Computed values

formula & system & functional & remark & result \\
\hline
2×2 Al adatom structure of clean AlN(000$\bar{1}$) & reaction AlCH3(g) → AlCH3* (adsorption of a growth species), 1.00 nm² cell & r2SCAN+rVV10 & not checked against measurements & adsorption energy (negative if bound) -4.32 eV \\
clean GaAs(001)-c(4×4)β & reaction Sb2(g) → Sb2* (adsorption of a growth species), 1.28 nm² cell & HSE06-D3(BJ)//r2SCAN+rVV10 & not checked against measurements; a bond of the slab itself opens; includes a rearrangement of the surface & adsorption energy (negative if bound) -2.53 eV \\
one N2 molecule on free-standing monolayer h-BN with a ten-atom hole (two fused rings) whose 8 rim atoms each carry one H & the relaxed defect's two sides differ, and one is called the upper & RPBE-D3(0) on r2SCAN+rVV10 geometries & r2SCAN+rVV10 missed its lab check on the few such cases measured & adsorption energy (in its physisorption well on the upper side on the way in, negative if bound) -0.126 eV \\
atomic B on the Mo/Si-terminated tetragonal MoSi2(110) surface & 1.9 B atoms/nm², most stable site & r2SCAN+rVV10 on rescaled rev-vdW-DF2 geometries & the same calculation in rev-vdW-DF2 missed its lab check on pure metals & adsorption energy (B taken from gaseous BH3 minus 3/2 H2, negative if exothermic) -0.28 eV \\
S* on Ru(10$\bar{1}$0) & 1.4 S atoms/nm², most stable site & rev-vdW-DF2 & this method missed its lab check on pure metals & adsorption energy (S taken from gaseous H2S minus H2, negative if exothermic) -2.82 eV \\
atomic H on the Al/Ru-terminated RuAl(110) surface & 1.3 H atoms/nm², most stable site & RPBE on rescaled rev-vdW-DF2 geometries & the same calculation in rev-vdW-DF2 missed its lab check on pure metals & adsorption energy (H taken from gaseous ½ H2, negative if exothermic) -0.55 eV \\
single CH$_4$ on free-standing 1L 1H-MoS$_2$ (one molecule) with a one-ring hole of three Mo and three S columns & - & HSE06-D3(BJ) on r2SCAN+rVV10 geometries & r2SCAN+rVV10 missed its lab check on the few such cases measured; the empty sheet may be in a higher spin state; the well may be in a higher spin state; the molecule can also react with the sheet & adsorption energy (in its physisorption well, negative if bound) -0.500 eV \\
clean AlSb(110) & reaction P2(g) → P2* (adsorption of a growth species), 1.61 nm² cell & HSE06-D3(BJ)//r2SCAN+rVV10 & not checked against measurements; includes a rearrangement of the surface & adsorption energy (negative if bound) -1.70 eV \\
atomic O on the Al/Rh-terminated RhAl(110) surface & 1.3 O atoms/nm², most stable site & RPBE on rescaled rev-vdW-DF2 geometries & the same calculation in rev-vdW-DF2 missed its lab check on pure metals & adsorption energy (O taken from gaseous H2O minus H2, negative if exothermic) -0.28 eV \\
clean InP(111)A-2×2 & reaction As2(g) → As2* (adsorption of a growth species), 1.80 nm² cell & r2SCAN+rVV10 & not checked against measurements & adsorption energy (negative if bound) -1.51 eV \\